Computed values

Calculations on a regular O atom near the interface of an amorphous Al2O3 film on a bixbyite In2O3(001) surface (0.1 Å into the amorphous Al2O3 from interface 1, total charge +1, reaction: O-H → H on another O, sought towards the channel's middle) with HSE06 + transition-state theory with a kT/h prefactor (remark: one path at one site in one model; not checked against measurements) yield a log10 kr (s⁻¹, ZPE-corrected, T = 125 °C) of 5.1 and a log10 kr (s⁻¹, ZPE-corrected, T = 400 °C) of 8.5.

Calculations on the gas-phase dissociative electron attachment e⁻ + IrCp(CO)(py) → IrCp(py)⁻ (rearranged) + CO (py: pyridine) with ωB97M-V//ωB97X-D3(BJ) (remark: not checked against measurements) yield a thermodynamic energy threshold E_thr at 0 K of 1.09 eV.